crystal; symmetry; case; functional; result
YScSe; P4/nmm; -1.6% biaxial strain in the (001) plane; DFT (PBEsol); average volume per atom 21 Å³/atom
In2B2Al3Sb7; R3m, rhombohedral; -; PET-OMat-S+D3(BJ) (machine-learned potential); "c44 22.20 GPa; Poisson's ratio (Voigt–Reuss–Hill average) 0.305; calculated Vickers hardness (empirical relation) 3.648 GPa; longitudinal sound velocity vl (polycrystalline) 4.095 km/s; isotropic aggregate VS 2.170 km/s; Debye temperature derived from elastic moduli 239.6 K"
sodium barium bismuth antimonide Na8Ba2Bi3Sb; Pm, monoclinic; -; hybrid DFT (HSE06); calculated minimum direct band gap 0.811 eV
Sc2InGaO6; R3; R3 order with 33% unlike pairs; B3LYP; calculated band-gap energy 5.0 eV